Relaxed structures from a DFT study of these cases:
- a Si dangling bond (backed by three Si) with added CH3 near the interface of SiO2 on Si0.75Ge0.25(001) strained to Si
- a Si dangling bond (backed by three Si) near the interface of SiO2 on Si0.75Ge0.25(001) strained to Si

They can include metastable forms and reference structures, such as a clean host or a free molecule. Learned potentials proposed many of the starting structures, and made any amorphous part.

A periodic cell (CGe20H8O69Si113), relaxed in r2SCAN:
211
Lattice="10.8886 0 0 0 10.8886 0 0.5327 0.1803 30.2467" pbc="T T T"
O 8.348 2.706 0.228
O 2.842 8.193 0.152
Si 4.427 4.133 0.627
Si 1.679 7.099 0.595
Si 3.965 9.314 0.636
Si 7.259 1.572 0.739
Si 1.335 1.337 0.751
Si 9.465 3.769 0.829
Si 7.527 7.478 0.824
Si 9.253 9.171 0.885
Si 2.836 5.423 1.85
Si 8.355 5.542 1.935
Si 2.867 0.055 1.98
Si 5.716 2.794 2.046
Si 0.18 8.21 2.025
Si 5.61 8.228 1.99
Si 8.296 0.013 2.141
Si 0.04 2.608 2.209
Si 4.248 1.429 3.332
Si 1.513 4.083 3.323
Si 4.222 6.79 3.276
Si 7.035 4.177 3.39
Si 9.723 6.815 3.379
Si 1.53 9.578 3.38
Si 6.862 9.589 3.445
Si 9.611 1.312 3.569
Si 2.895 2.777 4.714
Ge 5.559 5.458 4.747
Si 2.908 8.188 4.687
Si 8.318 8.205 4.715
Ge 5.527 0.06 4.821
Si 8.321 2.796 4.813
Ge 0.159 5.427 4.773
Ge 0.143 10.836 4.854
Ge 1.555 6.851 6.144
Ge 1.539 1.413 6.16
Ge 6.947 1.441 6.206
Si 4.211 4.093 6.163
Si 9.684 4.085 6.204
Ge 6.965 6.857 6.151
Si 4.182 9.523 6.167
Si 9.63 9.489 6.201
Si 2.889 5.461 7.55
Si 8.32 5.453 7.538
Si 0.132 8.168 7.546
Si 5.569 8.21 7.543
Si 2.858 10.89 7.547
Si 0.147 2.741 7.571
Si 5.559 2.779 7.572
Si 8.313 10.903 7.557
Si 4.197 1.397 8.888
Si 9.657 1.384 8.929
Si 1.533 4.085 8.906
Si 6.964 4.104 8.916
Si 4.223 6.846 8.92
Si 9.667 6.809 8.899
Si 1.491 9.53 8.902
Si 6.937 9.551 8.909
Si 8.311 8.178 10.237
Si 2.895 2.753 10.287
Si 8.313 2.76 10.303
Ge 11.018 5.415 10.282
Ge 5.586 5.455 10.307
Si 2.864 8.213 10.286
Ge 5.538 10.923 10.28
Ge 11.008 10.873 10.312
Ge 1.545 1.385 11.695
Ge 6.903 1.429 11.713
Si 4.231 4.082 11.708
Si 9.669 4.075 11.716
Ge 1.526 6.804 11.684
Ge 6.989 6.847 11.712
Si 9.608 9.487 11.662
Si 4.178 9.58 11.694
Si 10.947 8.111 13.019
Si 5.566 8.248 13.011
Si 8.231 10.835 12.998
Si 11.048 2.728 13.062
Si 2.92 5.443 13.082
Si 8.346 5.442 13.109
Si 2.869 10.915 13.146
Si 5.548 2.793 13.173
Si 9.612 1.298 14.262
Si 1.428 9.439 14.324
Si 1.563 4.067 14.422
Si 4.276 6.897 14.384
Si 6.887 9.538 14.442
Si 6.987 4.144 14.515
Si 9.656 6.809 14.512
Si 4.194 1.43 14.572
Si 10.904 10.759 15.592
Si 8.382 2.66 15.715
Si 2.81 8.167 15.711
Ge 11.097 5.418 15.832
Si 8.28 8.229 15.816
Ge 5.776 5.747 15.852
Ge 5.586 10.926 15.918
Si 3.033 2.981 15.956
O 1.085 0.907 16.284
Si 10.084 3.623 16.998
Si 4.213 4.612 17.093
Si 1.82 6.583 17.134
Si 3.96 9.621 17.104
Si 9.428 9.766 17.107
Si 7.305 1.169 17.163
Si 0.819 2.008 17.443
O 2.327 2.627 17.457
Ge 6.943 7.187 17.508
O 3.034 5.616 17.662
O 8.376 10.913 17.662
H 3.03 10.545 17.812
O 5.021 3.989 18.363
H 9.653 3.986 18.36
O 9.998 8.975 18.43
O 6.806 2.017 18.465
O 1.11 7.224 18.452
Si 5.338 8.567 18.618
O 11.21 1.183 18.746
Si 6.319 3.413 19.123
O 7.546 4.481 19.172
O 9.592 6.423 19.195
Si 10.633 7.678 19.179
Si 8.01 6.037 19.387
O 5.93 9.857 19.467
O 4.751 7.532 19.761
Si 10.914 1.23 20.33
O 5.835 3.11 20.619
O 9.321 1.167 20.679
O 11.034 8.141 20.676
O 0.652 2.61 20.857
O 4.638 0.788 21.036
O 7.742 6.355 20.972
Si 5.632 10.408 20.967
O 0.698 10.783 20.972
O 3.24 2.967 21.232
Si 4.553 7.663 21.369
Si 4.699 2.348 21.472
O 1.565 4.972 21.581
Si 10.931 9.449 21.621
O 7.032 10.895 21.582
O 3.027 7.266 21.72
Si 8.59 0.269 21.826
Si 1.757 3.353 21.761
O 4.931 9.189 21.788
O 9.353 9.73 21.883
O 5.501 6.651 22.192
Si 7.007 6.113 22.402
Si 2.301 6.064 22.522
O 7.003 4.549 22.847
O 5.19 2.548 23.007
O 0.791 9.169 23.017
O 8.74 1.028 23.238
O 1.471 2.839 23.265
O 3.425 5.203 23.312
O 1.305 6.676 23.631
O 7.673 6.969 23.606
Si 6.203 3.519 23.822
H 1.955 3.213 24.008
Si 0.647 8.049 24.168
O 9.994 7.753 24.459
Si 8.08 1.219 24.692
O 7.195 2.576 24.681
Si 3.897 5.117 24.845
O 5.349 4.42 24.866
Si 8.564 7.23 24.93
O 7.172 10.795 25.049
O 2.777 4.167 25.544
O 3.967 6.604 25.465
O 1.339 8.573 25.512
O 9.303 1.41 25.734
O 8.723 5.831 25.749
O 7.941 8.388 25.89
O 5.421 8.822 25.897
H 2.771 10.594 26.047
Si 6.854 9.58 26.085
O 0.742 2.691 26.352
Si 4.504 7.655 26.575
Si 2.115 9.425 26.643
Si 10.148 2.216 26.844
Si 2.006 3.574 26.835
O 9.348 3.59 27.183
Si 8.945 5.159 27.207
O 3.243 8.41 27.258
O 3.027 2.622 27.645
O 5.212 4.117 27.613
O 5.339 6.762 27.645
O 6.881 10.278 27.552
O 1.591 4.83 27.755
O 1.061 9.928 27.765
O 5.289 1.436 27.974
O 7.549 5.275 28.004
O 10.132 6.002 27.959
O 10.349 1.183 28.081
Si 4.504 2.81 28.267
Si 5.969 5.401 28.265
H 8.52 7.508 28.62
Si 6.133 0.257 28.696
Si 0.569 5.536 28.785
Si 11.08 10.809 28.808
H 6.764 7.669 28.924
H 7.848 9.012 29.139
C 7.755 7.937 29.255
O 1.365 6.742 29.52
O 5.143 10.17 29.53
O 10.017 9.834 29.55
O 7.215 0.961 29.669
O 10.961 4.43 29.846
O 4.451 3.118 29.855
O 5.73 5.388 29.877
O 1.14 0.458 29.987
H 2.401 2.589 30.158

A periodic cell (CGe20H8O69Si113), relaxed in r2SCAN:
211
Lattice="10.8886 0 0 0 10.8886 0 0.5327 0.1803 30.2467" pbc="T T T"
O 8.343 2.695 0.226
O 2.836 8.181 0.15
Si 4.421 4.121 0.625
Si 1.672 7.088 0.593
Si 3.96 9.302 0.635
Si 1.327 1.324 0.749
Si 7.254 1.561 0.738
Si 9.459 3.759 0.828
Si 7.52 7.466 0.823
Si 9.246 9.159 0.882
Si 2.83 5.412 1.848
Si 8.349 5.531 1.934
Si 2.861 0.044 1.978
Si 5.71 2.783 2.044
Si 0.173 8.199 2.022
Si 5.604 8.216 1.989
Si 8.291 10.89 2.139
Si 10.924 2.598 2.207
Si 4.242 1.418 3.33
Si 1.508 4.072 3.322
Si 4.216 6.778 3.275
Si 7.029 4.166 3.388
Si 9.717 6.804 3.377
Si 1.523 9.567 3.377
Si 6.856 9.578 3.443
Si 9.605 1.301 3.567
Si 2.889 2.766 4.712
Ge 5.553 5.446 4.745
Si 2.901 8.177 4.685
Si 8.312 8.194 4.713
Ge 5.521 0.049 4.819
Si 8.315 2.785 4.811
Ge 0.153 5.416 4.771
Ge 0.137 10.825 4.851
Ge 1.548 6.841 6.143
Ge 6.959 6.845 6.149
Ge 1.533 1.402 6.158
Ge 6.941 1.431 6.204
Si 4.205 4.082 6.161
Si 9.678 4.075 6.202
Si 4.176 9.512 6.164
Si 9.624 9.478 6.2
Si 8.313 5.442 7.536
Si 2.883 5.451 7.548
Si 5.563 8.199 7.541
Si 11.015 8.157 7.545
Si 2.852 10.879 7.545
Si 0.141 2.73 7.569
Si 5.553 2.768 7.571
Si 8.307 10.892 7.555
Si 4.191 1.386 8.886
Si 9.651 1.373 8.927
Si 1.527 4.073 8.903
Si 6.958 4.094 8.914
Si 4.217 6.835 8.918
Si 9.661 6.798 8.897
Si 1.485 9.519 8.9
Si 6.931 9.54 8.906
Si 8.305 8.168 10.235
Si 2.888 2.742 10.285
Si 8.307 2.749 10.301
Ge 5.58 5.444 10.305
Ge 11.012 5.404 10.28
Si 2.858 8.202 10.284
Ge 5.532 10.911 10.278
Ge 11.002 10.862 10.31
Ge 1.539 1.374 11.693
Ge 6.897 1.418 11.71
Si 4.225 4.071 11.706
Si 9.663 4.064 11.715
Ge 1.52 6.793 11.682
Ge 6.983 6.836 11.71
Si 9.602 9.476 11.66
Si 4.172 9.569 11.692
Si 10.941 8.1 13.016
Si 5.559 8.236 13.009
Si 8.224 10.824 12.996
Si 11.042 2.717 13.061
Si 2.914 5.432 13.08
Si 8.34 5.431 13.107
Si 2.863 10.904 13.145
Si 5.542 2.782 13.172
Si 9.605 1.287 14.26
Si 1.422 9.428 14.321
Si 1.557 4.056 14.42
Si 4.27 6.886 14.382
Si 6.881 9.527 14.44
Si 6.981 4.133 14.513
Si 9.651 6.798 14.51
Si 4.188 1.419 14.57
Si 10.898 10.749 15.59
Si 8.376 2.649 15.713
Si 2.804 8.156 15.709
Ge 11.09 5.407 15.83
Ge 5.77 5.737 15.85
Si 8.274 8.218 15.813
Ge 5.58 10.915 15.916
Si 3.028 2.971 15.956
O 1.079 0.897 16.28
Si 10.078 3.612 16.996
Si 4.207 4.601 17.091
Si 1.814 6.573 17.132
Si 3.954 9.61 17.101
Si 9.422 9.756 17.106
Si 7.299 1.158 17.161
Si 0.813 1.997 17.441
O 2.32 2.616 17.456
Ge 6.937 7.177 17.505
O 3.028 5.605 17.66
O 8.37 10.902 17.661
H 3.025 10.533 17.811
O 5.015 3.978 18.361
H 9.648 3.975 18.359
O 9.992 8.965 18.429
O 6.8 2.007 18.463
O 1.104 7.214 18.45
Si 5.332 8.555 18.615
O 11.203 1.171 18.742
Si 6.313 3.402 19.121
O 7.541 4.471 19.169
O 9.586 6.412 19.193
Si 10.627 7.668 19.177
Si 8.004 6.027 19.384
O 5.924 9.847 19.464
O 4.746 7.52 19.758
Si 10.908 1.218 20.328
O 5.83 3.1 20.618
O 9.316 1.156 20.678
O 11.028 8.129 20.674
O 0.648 2.598 20.852
O 4.633 0.778 21.033
O 7.737 6.344 20.97
Si 5.626 10.397 20.964
O 0.693 10.772 20.969
O 3.235 2.956 21.23
Si 4.548 7.652 21.366
Si 4.695 2.337 21.47
O 1.559 4.96 21.58
Si 10.926 9.437 21.62
O 7.028 10.882 21.578
O 3.021 7.254 21.716
Si 8.585 0.257 21.825
Si 1.752 3.341 21.759
O 4.924 9.178 21.784
O 9.348 9.719 21.882
O 5.495 6.64 22.19
Si 7.001 6.102 22.4
Si 2.296 6.052 22.52
O 6.997 4.538 22.845
O 5.185 2.536 23.005
O 0.787 9.158 23.014
O 8.732 1.017 23.236
O 1.466 2.823 23.26
O 3.42 5.192 23.309
O 1.301 6.665 23.629
O 7.667 6.959 23.604
Si 6.198 3.508 23.821
H 1.95 3.194 24.005
Si 0.642 8.038 24.167
O 9.989 7.742 24.456
Si 8.074 1.208 24.691
O 7.189 2.566 24.681
Si 3.891 5.107 24.843
O 5.342 4.408 24.864
Si 8.559 7.219 24.928
O 7.165 10.783 25.048
O 2.77 4.158 25.541
O 3.962 6.594 25.461
O 1.332 8.563 25.511
O 9.297 1.397 25.732
O 8.718 5.819 25.746
O 7.936 8.377 25.888
O 5.417 8.81 25.898
H 2.766 10.582 26.047
Si 6.849 9.568 26.084
O 0.736 2.68 26.348
Si 4.498 7.643 26.573
Si 2.109 9.414 26.643
Si 10.143 2.204 26.842
Si 2 3.563 26.832
O 9.342 3.578 27.181
Si 8.939 5.147 27.203
O 3.237 8.397 27.256
O 3.022 2.609 27.64
O 5.208 4.103 27.612
O 5.331 6.748 27.643
O 6.877 10.267 27.552
O 1.587 4.818 27.755
O 1.056 9.917 27.765
O 5.282 1.423 27.973
O 7.543 5.263 28
O 10.127 5.99 27.954
O 10.345 1.172 28.079
Si 4.497 2.797 28.266
Si 5.964 5.388 28.262
H 8.508 7.492 28.616
Si 6.127 0.244 28.696
Si 0.563 5.524 28.783
Si 11.072 10.795 28.807
H 6.753 7.655 28.927
H 7.839 8.996 29.135
C 7.745 7.921 29.254
O 1.36 6.731 29.517
O 10.007 9.82 29.545
O 5.138 10.157 29.529
O 7.209 0.95 29.668
O 10.954 4.42 29.844
O 4.441 3.106 29.853
O 5.726 5.375 29.874
O 1.127 0.442 29.992
H 2.389 2.572 30.148

A periodic cell (CGe20H8O69Si113), relaxed in HSE06:
211
Lattice="10.8886 0 0 0 10.8886 0 0.5327 0.1803 30.2467" pbc="T T T"
O 2.838 8.179 0.175
O 8.334 2.702 0.255
Si 4.43 4.125 0.631
Si 1.678 7.083 0.608
Si 3.958 9.302 0.654
Si 1.331 1.32 0.762
Si 7.252 1.561 0.757
Si 7.529 7.476 0.849
Si 9.451 3.762 0.85
Si 9.256 9.168 0.905
Si 2.842 5.415 1.86
Si 2.853 0.035 1.995
Si 8.345 5.535 1.956
Si 0.176 8.193 2.037
Si 5.606 8.22 2.002
Si 5.705 2.779 2.055
Si 10.923 2.593 2.215
Si 8.292 10.895 2.156
Si 4.236 1.416 3.337
Si 1.513 4.069 3.322
Si 4.219 6.781 3.285
Si 7.024 4.165 3.398
Si 9.717 6.804 3.389
Si 1.522 9.56 3.392
Si 6.859 9.579 3.451
Si 9.605 1.306 3.58
Si 2.888 2.766 4.717
Si 2.904 8.176 4.693
Si 8.313 8.195 4.717
Ge 5.518 0.049 4.824
Si 8.313 2.788 4.817
Ge 0.157 5.412 4.773
Ge 5.55 5.446 4.753
Ge 0.135 10.823 4.859
Ge 1.548 6.839 6.146
Ge 1.532 1.403 6.162
Ge 6.939 1.432 6.207
Si 4.201 4.082 6.165
Si 9.678 4.075 6.204
Ge 6.958 6.846 6.153
Si 4.175 9.512 6.169
Si 9.62 9.478 6.204
Si 2.882 5.449 7.55
Si 8.314 5.441 7.535
Si 5.561 8.2 7.542
Si 11.012 8.156 7.543
Si 2.852 10.878 7.546
Si 0.137 2.73 7.569
Si 5.549 2.77 7.571
Si 8.304 10.892 7.555
Si 4.188 1.387 8.882
Si 9.646 1.375 8.923
Si 1.525 4.073 8.9
Si 6.957 4.093 8.908
Si 4.213 6.837 8.915
Si 9.658 6.8 8.892
Si 1.483 9.518 8.894
Si 6.929 9.541 8.903
Si 8.303 8.168 10.226
Si 2.886 2.743 10.276
Si 8.303 2.75 10.294
Ge 5.578 5.445 10.296
Ge 11.01 5.407 10.274
Si 2.854 8.204 10.277
Ge 5.53 10.914 10.273
Ge 10.999 10.862 10.3
Si 9.599 9.476 11.649
Ge 1.537 1.373 11.681
Ge 6.894 1.42 11.706
Si 4.222 4.071 11.694
Si 9.658 4.066 11.703
Ge 1.517 6.795 11.677
Ge 6.98 6.838 11.7
Si 4.165 9.571 11.681
Si 11.037 2.719 13.042
Si 10.936 8.107 13.007
Si 5.551 8.239 12.993
Si 8.224 10.821 12.985
Si 2.914 5.431 13.066
Si 8.335 5.431 13.092
Si 2.859 10.904 13.133
Si 5.534 2.784 13.161
Si 9.607 1.289 14.241
Si 1.419 9.433 14.312
Si 1.552 4.055 14.397
Si 4.265 6.888 14.365
Si 6.873 9.527 14.421
Si 6.974 4.136 14.494
Si 9.64 6.803 14.49
Si 4.179 1.42 14.556
Si 10.891 10.752 15.575
Si 8.37 2.648 15.682
Si 2.802 8.156 15.693
Ge 11.086 5.41 15.796
Ge 5.767 5.742 15.832
Si 8.256 8.213 15.794
Si 3.012 2.971 15.935
Ge 5.573 10.913 15.896
O 1.061 0.884 16.297
Si 10.068 3.619 16.957
Si 7.295 1.163 17.133
Si 4.198 4.6 17.066
Si 1.807 6.57 17.106
Si 3.953 9.606 17.088
Si 9.405 9.753 17.073
Si 0.798 2.009 17.43
O 2.304 2.623 17.43
Ge 6.928 7.175 17.497
O 3.02 5.604 17.631
O 8.363 10.905 17.626
H 3.023 10.53 17.79
O 5.014 3.981 18.328
H 9.626 3.997 18.311
O 6.799 2.019 18.427
O 1.088 7.208 18.416
O 9.982 8.955 18.385
Si 5.325 8.558 18.612
O 11.186 1.225 18.752
Si 6.306 3.406 19.095
Si 10.619 7.672 19.147
O 7.532 4.473 19.155
O 9.579 6.419 19.185
Si 8.001 6.023 19.378
O 5.91 9.851 19.456
O 4.747 7.53 19.761
Si 10.9 1.246 20.335
O 5.812 3.099 20.586
O 11.031 8.153 20.632
O 9.312 1.182 20.695
O 0.642 2.614 20.88
O 4.628 0.782 21.022
O 7.74 6.33 20.963
Si 5.62 10.404 20.954
O 0.684 10.79 20.951
O 3.23 2.96 21.237
Si 4.557 7.663 21.368
Si 4.69 2.34 21.454
O 1.566 4.968 21.607
Si 10.919 9.45 21.586
O 7.024 10.888 21.558
O 3.037 7.254 21.721
Si 8.579 0.257 21.817
Si 1.754 3.35 21.778
O 4.921 9.191 21.779
O 9.341 9.721 21.84
O 5.519 6.67 22.194
Si 7.016 6.109 22.399
Si 2.304 6.066 22.534
O 6.985 4.549 22.85
O 5.195 2.535 22.981
O 0.769 9.169 22.983
O 8.724 0.977 23.245
O 1.478 2.829 23.277
O 3.423 5.212 23.331
O 1.309 6.696 23.63
O 7.709 6.953 23.595
Si 6.194 3.503 23.81
H 1.945 3.214 24.022
Si 0.65 8.071 24.156
O 10.007 7.771 24.482
Si 8.071 1.203 24.695
O 7.192 2.56 24.658
O 5.329 4.375 24.866
Si 3.894 5.101 24.859
Si 8.577 7.231 24.929
O 7.158 10.795 25.083
O 3.993 6.578 25.488
O 1.362 8.627 25.473
O 2.759 4.17 25.554
O 9.3 1.411 25.722
O 8.743 5.837 25.751
O 7.931 8.383 25.878
O 5.417 8.81 25.927
Si 6.847 9.57 26.105
H 2.802 10.608 26.103
O 0.745 2.672 26.364
Si 4.503 7.639 26.597
Si 2.12 9.429 26.649
Si 10.146 2.204 26.839
Si 2.005 3.559 26.845
O 9.353 3.582 27.172
Si 8.953 5.15 27.201
O 3.226 8.385 27.254
O 3.041 2.614 27.64
O 5.224 4.106 27.623
O 6.872 10.256 27.579
O 5.334 6.754 27.677
O 1.585 4.797 27.783
O 1.048 9.91 27.762
O 5.294 1.428 27.997
O 7.552 5.266 27.987
O 10.138 5.982 27.964
O 10.336 1.159 28.067
Si 4.51 2.804 28.274
Si 5.978 5.39 28.273
Si 6.13 0.244 28.718
H 8.558 7.443 28.67
Si 0.565 5.516 28.803
Si 11.079 10.8 28.805
H 6.798 7.635 28.937
H 7.896 8.972 29.127
C 7.787 7.903 29.275
O 1.369 6.715 29.537
O 10.031 9.835 29.576
O 5.136 10.169 29.556
O 7.21 0.946 29.692
O 4.439 3.123 29.856
O 10.942 4.429 29.87
O 5.754 5.364 29.885
O 1.151 0.474 29.959
H 2.433 2.578 30.203
